* V2CoNi3Sn2 (space group Pn-3m, #224): AM05 (remark: doubtful: it includes the strain energy of another functional's geometry) energy of mixing from VCo2Sn and VNi2Sn in the Fm-3m structure 14.18 meV/atom